Simulation summary

Within HSE06, a (001)-oriented surface of nickel platinum fluoride Ni2PtF8 (C2/m) (4.2 Å thick film) (remark: not the ground state) is found to have a max. atomic spin moment ms of 1.756 μ_B.